In$_{0.375}$Al$_{0.4375}$Ga$_{0.1875}$P/GaAs heterojunction, strained to GaAs (110)
functional: HSE06 + spin-orbit coupling
conduction-band edge of GaAs above that of In$_{0.375}$Al$_{0.4375}$Ga$_{0.1875}$P: -0.175 eV
valence-band edge of In$_{0.375}$Al$_{0.4375}$Ga$_{0.1875}$P above that of GaAs: -0.686 eV
calculated bandgap of In$_{0.375}$Al$_{0.4375}$Ga$_{0.1875}$P: 2.165 eV
calculated bandgap of GaAs: 1.304 eV

In$_x$Al$_{1-x}$As (x = 0.1875)/InP heterojunction, strained to InP (001)
functional: HSE06 + spin-orbit coupling
conduction-band edge of InP above that of In$_{0.1875}$Al$_{0.8125}$As: -0.479 eV
valence-band edge of In$_{0.1875}$Al$_{0.8125}$As above that of InP: 0.110 eV
calculated bandgap of In$_{0.1875}$Al$_{0.8125}$As: 1.753 eV
calculated bandgap of InP: 1.384 eV

KNbO$_3$/CaTiO$_3$ heterojunction, strained to SrTiO$_3$ (001)
functional: a dielectric-dependent hybrid + spin-orbit coupling
remark: this method failed a lab check: barrier for electrons
conduction-band edge of CaTiO$_3$ above that of KNbO$_3$: 0.809 eV

Al$_x$Ga$_{1-x}$N (x = 0.8125)/Al$_x$Ga$_{1-x}$N (x = 0.1875) heterojunction, strained to AlN (0001)
functional: HSE06 + spin-orbit coupling
conduction-band edge of Al$_{0.1875}$Ga$_{0.8125}$N above that of Al$_{0.8125}$Ga$_{0.1875}$N: -0.840 eV
calculated bandgap of Al$_{0.8125}$Ga$_{0.1875}$N: 5.180 eV
calculated bandgap of Al$_{0.1875}$Ga$_{0.8125}$N: 3.693 eV

MgSe$_{1-x}$Te$_x$ (x = 0.875)/Hg$_x$Cd$_{1-x}$Te (x = 0.625) heterojunction, strained to CdTe (001)
functional: HSE06 + spin-orbit coupling
conduction-band edge of Hg$_{0.625}$Cd$_{0.375}$Te above that of MgSe$_{0.125}$Te$_{0.875}$: -1.628 eV
valence-band edge of MgSe$_{0.125}$Te$_{0.875}$ above that of Hg$_{0.625}$Cd$_{0.375}$Te: -0.929 eV
calculated bandgap of MgSe$_{0.125}$Te$_{0.875}$: 2.767 eV
calculated bandgap of Hg$_{0.625}$Cd$_{0.375}$Te: 0.210 eV

GaAs$_{1-x}$P$_x$ (x = 0.0625)/GaAs$_{1-x}$P$_x$ (x = 0.375) heterojunction, strained to GaAs (110)
functional: HSE06 + spin-orbit coupling
conduction-band edge of GaAs$_{0.625}$P$_{0.375}$ above that of GaAs$_{0.9375}$P$_{0.0625}$: 0.101 eV
valence-band edge of GaAs$_{0.9375}$P$_{0.0625}$ above that of GaAs$_{0.625}$P$_{0.375}$: 0.099 eV
calculated bandgap of GaAs$_{0.9375}$P$_{0.0625}$: 1.349 eV
calculated bandgap of GaAs$_{0.625}$P$_{0.375}$: 1.548 eV

Hg0.3125Mg0.6875Se/MgSe on InP(001)
functional: HSE06 + spin-orbit coupling
conduction-band edge of MgSe above that of Hg$_{0.3125}$Mg$_{0.6875}$Se: 1.011 eV
valence-band edge of Hg$_{0.3125}$Mg$_{0.6875}$Se above that of MgSe: 0.619 eV
calculated bandgap of Hg$_{0.3125}$Mg$_{0.6875}$Se: 1.894 eV
calculated bandgap of MgSe: 3.524 eV

Ba0.5Pb0.5SnO3/PbSnO3 on Ba0.5Pb0.5SnO3(001)
functional: a dielectric-dependent hybrid + spin-orbit coupling
remark: this method failed a lab check: barrier for electrons
conduction-band edge of PbSnO$_3$ above that of Ba$_{0.5}$Pb$_{0.5}$SnO$_3$: 0.496 eV

In0.1875Ga0.8125As0.5Sb0.5/Al0.875Ga0.125As0.5Sb0.5 on InP(110)
functional: HSE06 + spin-orbit coupling
conduction-band edge of Al$_{0.875}$Ga$_{0.125}$As$_{0.5}$Sb$_{0.5}$ above that of In$_{0.1875}$Ga$_{0.8125}$As$_{0.5}$Sb$_{0.5}$: 0.441 eV
valence-band edge of In$_{0.1875}$Ga$_{0.8125}$As$_{0.5}$Sb$_{0.5}$ above that of Al$_{0.875}$Ga$_{0.125}$As$_{0.5}$Sb$_{0.5}$: 0.469 eV
calculated bandgap of In$_{0.1875}$Ga$_{0.8125}$As$_{0.5}$Sb$_{0.5}$: 0.609 eV
calculated bandgap of Al$_{0.875}$Ga$_{0.125}$As$_{0.5}$Sb$_{0.5}$: 1.520 eV

In$_{0.75}$Al$_{0.25}$As$_{0.375}$P$_{0.625}$/InP heterojunction, strained to InP (001)
functional: HSE06 + spin-orbit coupling
conduction-band edge of InP above that of In$_{0.75}$Al$_{0.25}$As$_{0.375}$P$_{0.625}$: -0.153 eV
valence-band edge of In$_{0.75}$Al$_{0.25}$As$_{0.375}$P$_{0.625}$ above that of InP: 0.094 eV
calculated bandgap of In$_{0.75}$Al$_{0.25}$As$_{0.375}$P$_{0.625}$: 1.443 eV
calculated bandgap of InP: 1.384 eV

ZnTe/MgS$_{1-x}$Se$_x$ (x = 0.75) heterojunction, strained to MgSe (001)
functional: HSE06 + spin-orbit coupling
conduction-band edge of MgS$_{0.25}$Se$_{0.75}$ above that of ZnTe: -0.398 eV
valence-band edge of ZnTe above that of MgS$_{0.25}$Se$_{0.75}$: 1.958 eV
calculated bandgap of ZnTe: 2.019 eV
calculated bandgap of MgS$_{0.25}$Se$_{0.75}$: 3.580 eV

Al$_{0.0625}$Ga$_{0.9375}$As$_{0.5}$Sb$_{0.5}$/In$_{0.75}$Al$_{0.25}$As$_{0.4375}$P$_{0.5625}$ heterojunction, strained to InP (001)
functional: HSE06 + spin-orbit coupling
conduction-band edge of In$_{0.75}$Al$_{0.25}$As$_{0.4375}$P$_{0.5625}$ above that of Al$_{0.0625}$Ga$_{0.9375}$As$_{0.5}$Sb$_{0.5}$: -0.114 eV
valence-band edge of Al$_{0.0625}$Ga$_{0.9375}$As$_{0.5}$Sb$_{0.5}$ above that of In$_{0.75}$Al$_{0.25}$As$_{0.4375}$P$_{0.5625}$: 0.706 eV
calculated bandgap of Al$_{0.0625}$Ga$_{0.9375}$As$_{0.5}$Sb$_{0.5}$: 0.824 eV
calculated bandgap of In$_{0.75}$Al$_{0.25}$As$_{0.4375}$P$_{0.5625}$: 1.415 eV

AlAs$_{1-x}$Sb$_x$ (x = 0.625)/GaAs$_{1-x}$Sb$_x$ (x = 0.8125) heterojunction, strained to InAs$_{0.8125}$P$_{0.1875}$ (110)
functional: HSE06 + spin-orbit coupling
conduction-band edge of GaAs$_{0.1875}$Sb$_{0.8125}$ above that of AlAs$_{0.375}$Sb$_{0.625}$: -0.463 eV
valence-band edge of AlAs$_{0.375}$Sb$_{0.625}$ above that of GaAs$_{0.1875}$Sb$_{0.8125}$: -0.553 eV
calculated bandgap of AlAs$_{0.375}$Sb$_{0.625}$: 1.498 eV
calculated bandgap of GaAs$_{0.1875}$Sb$_{0.8125}$: 0.482 eV

β-(Al$_x$Ga$_{1-x}$)$_2$O$_3$ (x = 0.625)/β-Al$_x$In$_{1-x}$GaO$_3$ (x = 0.75) heterojunction, strained to β-Ga$_2$O$_3$ (010)
functional: a dielectric-dependent hybrid + spin-orbit coupling
conduction-band edge of β-Al$_{0.75}$In$_{0.25}$GaO$_3$ above that of β-Al$_{1.25}$Ga$_{0.75}$O$_3$: -0.772 eV
calculated bandgap of β-Al$_{1.25}$Ga$_{0.75}$O$_3$: 6.367 eV
calculated bandgap of β-Al$_{0.75}$In$_{0.25}$GaO$_3$: 5.541 eV

In$_x$Al$_{1-x}$P (x = 0.25)/In$_{0.375}$Al$_{0.4375}$Ga$_{0.1875}$P heterojunction, strained to GaAs (001)
functional: HSE06 + spin-orbit coupling
conduction-band edge of In$_{0.375}$Al$_{0.4375}$Ga$_{0.1875}$P above that of In$_{0.25}$Al$_{0.75}$P: 0.187 eV
valence-band edge of In$_{0.25}$Al$_{0.75}$P above that of In$_{0.375}$Al$_{0.4375}$Ga$_{0.1875}$P: -0.129 eV
calculated bandgap of In$_{0.25}$Al$_{0.75}$P: 2.049 eV
calculated bandgap of In$_{0.375}$Al$_{0.4375}$Ga$_{0.1875}$P: 2.107 eV

InSb/In0.625Al0.375Sb on InSb(001)
functional: HSE06 + spin-orbit coupling
conduction-band edge of In$_{0.625}$Al$_{0.375}$Sb above that of InSb: 0.378 eV
valence-band edge of InSb above that of In$_{0.625}$Al$_{0.375}$Sb: 0.073 eV
calculated bandgap of InSb: 0.077 eV
calculated bandgap of In$_{0.625}$Al$_{0.375}$Sb: 0.528 eV

β-AlIn$_x$Ga$_{1-x}$O$_3$ (x = 0.25)/β-AlIn$_x$Ga$_{1-x}$O$_3$ (x = 0.5) heterojunction, strained to β-AlIn$_{0.25}$Ga$_{0.75}$O$_3$ (001)
functional: a dielectric-dependent hybrid + spin-orbit coupling
conduction-band edge of β-AlIn$_{0.5}$Ga$_{0.5}$O$_3$ above that of β-AlIn$_{0.25}$Ga$_{0.75}$O$_3$: -0.381 eV
calculated bandgap of β-AlIn$_{0.25}$Ga$_{0.75}$O$_3$: 5.753 eV
calculated bandgap of β-AlIn$_{0.5}$Ga$_{0.5}$O$_3$: 5.145 eV

AlAs$_{1-x}$Sb$_x$ (x = 0.875)/Al$_x$Ga$_{1-x}$Sb (x = 0.0625) heterojunction, strained to GaSb (001)
functional: HSE06 + spin-orbit coupling
conduction-band edge of Al$_{0.0625}$Ga$_{0.9375}$Sb above that of AlAs$_{0.125}$Sb$_{0.875}$: -0.388 eV
valence-band edge of AlAs$_{0.125}$Sb$_{0.875}$ above that of Al$_{0.0625}$Ga$_{0.9375}$Sb: -0.480 eV
calculated bandgap of AlAs$_{0.125}$Sb$_{0.875}$: 1.508 eV
calculated bandgap of Al$_{0.0625}$Ga$_{0.9375}$Sb: 0.640 eV

Hg$_x$Zn$_{1-x}$Se (x = 0.25)/Zn$_x$Mg$_{1-x}$Se (x = 0.9375) heterojunction, strained to GaAs (001)
functional: HSE06 + spin-orbit coupling
conduction-band edge of Zn$_{0.9375}$Mg$_{0.0625}$Se above that of Hg$_{0.25}$Zn$_{0.75}$Se: 0.604 eV
valence-band edge of Hg$_{0.25}$Zn$_{0.75}$Se above that of Zn$_{0.9375}$Mg$_{0.0625}$Se: 0.307 eV
calculated bandgap of Hg$_{0.25}$Zn$_{0.75}$Se: 1.459 eV
calculated bandgap of Zn$_{0.9375}$Mg$_{0.0625}$Se: 2.371 eV

GaN/In$_{0.125}$Al$_{0.4375}$Ga$_{0.4375}$N heterojunction, strained to GaN (10$\bar{1}$0)
functional: HSE06 + spin-orbit coupling
conduction-band edge of In$_{0.125}$Al$_{0.4375}$Ga$_{0.4375}$N above that of GaN: 0.087 eV
calculated bandgap of GaN: 3.222 eV
calculated bandgap of In$_{0.125}$Al$_{0.4375}$Ga$_{0.4375}$N: 3.517 eV

AlSb/In0.1875Al0.3125Ga0.5Sb on GaSb(001)
functional: HSE06 + spin-orbit coupling
conduction-band edge of In$_{0.1875}$Al$_{0.3125}$Ga$_{0.5}$Sb above that of AlSb: -0.178 eV
valence-band edge of AlSb above that of In$_{0.1875}$Al$_{0.3125}$Ga$_{0.5}$Sb: -0.369 eV
calculated bandgap of AlSb: 1.456 eV
calculated bandgap of In$_{0.1875}$Al$_{0.3125}$Ga$_{0.5}$Sb: 0.909 eV

β-Al1.5Ga0.5O3/β-Al0.5Ga1.5O3 on β-AlGaO3(001)
functional: a dielectric-dependent hybrid + spin-orbit coupling
conduction-band edge of β-Al$_{0.5}$Ga$_{1.5}$O$_3$ above that of β-Al$_{1.5}$Ga$_{0.5}$O$_3$: -0.989 eV
calculated bandgap of β-Al$_{1.5}$Ga$_{0.5}$O$_3$: 6.909 eV
calculated bandgap of β-Al$_{0.5}$Ga$_{1.5}$O$_3$: 5.659 eV

CdTe/Hg$_x$Cd$_{1-x}$Te (x = 0.25) heterojunction, strained to CdTe (110)
functional: HSE06 + spin-orbit coupling
conduction-band edge of Hg$_{0.25}$Cd$_{0.75}$Te above that of CdTe: -0.329 eV
valence-band edge of CdTe above that of Hg$_{0.25}$Cd$_{0.75}$Te: -0.133 eV
calculated bandgap of CdTe: 1.266 eV
calculated bandgap of Hg$_{0.25}$Cd$_{0.75}$Te: 0.805 eV

InP/InAs$_{1-x}$P$_x$ (x = 0.8125) heterojunction, strained to InP (001)
functional: HSE06 + spin-orbit coupling
conduction-band edge of InAs$_{0.1875}$P$_{0.8125}$ above that of InP: -0.083 eV
valence-band edge of InP above that of InAs$_{0.1875}$P$_{0.8125}$: -0.135 eV
calculated bandgap of InP: 1.384 eV
calculated bandgap of InAs$_{0.1875}$P$_{0.8125}$: 1.166 eV